Simulation summary

Task: estimate the PET-OMat-S (machine-learned potential) result for monoclinic Ni₃Sn₂Sb₂ in C2/m.
Answer: K_0 95 GPa

Q: What does PBE0@PBE give for monoclinic Ga₆SeS₅ in Cm?
A: The computed minimum direct band gap is 2.776 eV.